corundum (alumina), H–Y complex (Hᵢ–Y_Al), charge 0, spin 1/2, about C1 symmetry, nucleus: H with 2 Al at 1.91 to 2.00 Å and 6 O at 2.00 to 2.11 Å, part of the defect and with the most spin; r2SCAN on HSE06 geometries (remark: this charge is never the stable one); A_iso(¹H): 1439 MHz; T(¹H) (A∥ = A_iso + 2T): 7.61 MHz; spin density integrated over the atom's Voronoi cell: 0.656 electrons
zinc-blende GaAs (F-43m), Ga on As's site next to interstitial H, charge 0, spin 1/2, about Cs symmetry, nucleus: H with 2 Ga at 1.66 to 1.69 Å, part of the defect, 1.69 Å from the atom with the most spin; PBEsol on HSE06 geometries; A_iso(¹H): -3.82 MHz; T(¹H) (A∥ = A_iso + 2T): 2.78 MHz; spin density integrated over the atom's Voronoi cell: 0.037 electrons